Simulation summary

a free-standing (101) film of 4 cation layers cut from anatase (I41/amd) TiO2, at +2% biaxial strain, bare
functional: r2SCAN+rVV10
remark: not checked against measurements
in-plane normal stress of the equally strained bulk along the 3.85 Å lattice vector (positive in tension): 6.93 GPa
yy component of the bulk stress tensor at equal strain (x along the 3.85 Å cell vector, z along the film normal, positive for tension): 4.43 GPa
absolute value of the bulk shear stress τxy at the film's strain (x along the 3.85 Å lattice vector, z along the film normal): 0.00 GPa
surface excess stress parallel to the cell edge of length 3.85 Å (positive values indicate tension): 2.75 N/m
transverse surface stress (90° to the 3.85 Å cell axis, tensile > 0): 1.70 N/m
absolute shear surface stress along the 3.85 Å lattice vector: 0.00 N/m